Calculated properties

CaCuBi (F-43m, no. 216) | DFT-r2SCAN | shear modulus 34 GPa | Young's modulus 83 GPa
Nb3P (I-4) | DFT-r2SCAN | shear modulus 78 GPa | Young's modulus 207 GPa
Ti3Co5 (Im-3m, no. 229) | DFT-r2SCAN | shear modulus 79 GPa | Young's modulus 204 GPa
RbLiBr2 (Cmcm, no. 63) | r2SCAN+rVV10 | shear modulus 8 GPa | Young's modulus 21 GPa
CaPt4Ge2 (P42/mnm) | DFT-r2SCAN | shear modulus 45 GPa | Young's modulus 125 GPa
Zn2SiTe4 (I-4, no. 82) | r2SCAN+rVV10 | shear modulus 24 GPa | Young's modulus 59 GPa
CaSiO3 (calcium metasilicate) (P21/c, no. 14) | DFT-r2SCAN | shear modulus 48 GPa | Young's modulus 124 GPa
CrMoO4 (Cmmm, no. 65) | DFT-r2SCAN | shear modulus 124 GPa | Young's modulus 318 GPa
VNi9Sn2 (P4/mmm, no. 123) | DFT-r2SCAN | shear modulus 92 GPa | Young's modulus 239 GPa
ZrNiAl (P-62m, no. 189) | DFT-r2SCAN | shear modulus 77 GPa | Young's modulus 197 GPa
CuBe2GaS4 (I-42m, no. 121) | DFT-r2SCAN | shear modulus 52 GPa | Young's modulus 131 GPa
Rh6Ga5 (I4/mmm, no. 139) | DFT-r2SCAN | shear modulus 85 GPa | Young's modulus 224 GPa